At the DFT (PBE) level, HoMo2Ni10 (space group Immm) shows a formation enthalpy of -0.15 eV per atom. According to DFT-LDA, InLiO (space group P4/mmm) has a D(E) averaged from about 0.2 eV below to about 0.2 eV above EF of 0.149 states/eV per atom. According to PET-MAD-S 1.6 (machine-learned potential), W2CSi (space group P-6m2) has a V/N of 12.5 Å^3/atom. According to HSE06@PBE, AsF5 (space group I4/m) (biaxially strained by +1% in the (001) plane, cell otherwise fixed) has a computed minimum direct band gap of 5.888 eV.